{"compound": "NiCuS4", "space_group": "#15", "system": "atomically thin sheet, 1-layer", "method": "r²SCAN", "E_vac − EF [eV]": 5.1}
{"compound": "(001) RuRh2 surface", "space_group": "#139", "system": "22.7 Å thick film", "method": "HSE06", "E_vac − EF [eV]": 4.8}